First-principles data

Task: estimate the r2SCAN result for CaCuO₂ [Cmmm] (at 8 GPa).
Answer: calculated energy band gap 0.0 eV
In experiments on CaCuO2 (P4/mmm) at ambient pressure, the band gap is 1.5 eV.